{"compound": "BaNa4P2", "space_group": "No. 166", "method": "DD-r2SCANH", "calculated band-gap energy [eV]": 2.02}
{"compound": "Ge2STeSe2", "space_group": "No. 8", "method": "HISS+SOC", "calculated band-gap energy [eV]": 1.28}